{"formula": "3C-silicon carbide", "case": "F atom occupying a C lattice site (FC), defect charge +2, spin magnetic moment 1 μB", "xc": "HSE06", "remark": "from a small supercell, whose images affect the defect strongly; rough, as an atom is too loosely held to be harmonic", "k_stretch(F–Si) for the nearest Si [eV/Å²]": 1.3, "F–Si stretching force constant for the 2nd to 4th nearest Si atoms [eV/Å²]": -1.7}